{"formula": "Cl impurity at the Σ5 (210)[001] symmetric tilt grain boundary in face-centered cubic Au", "case": "solute on the Au site 1.3 Å away from the interface plane, boundary area of 0.76 nm² per solute atom", "xc": "r²SCAN", "remark": "this method missed its lab check", "energy of the segregated solute minus that of the solute on a substitutional site in bulk Au [eV]": -0.75}